First-principles data

HSE06 on r²SCAN geometries gives a Ga atom (bonded to 4 O at 1.83 to 1.90 Å) (the 2nd highest in coupling of 3 such) in amorphous Ga-Zn oxide (Ga:Zn = 2:1) (defect-free, quenched sample 6) (remark: such values missed their lab check; a learned potential made the glass) a ⁷¹Ga QCC (C_Q) of 12.8 MHz.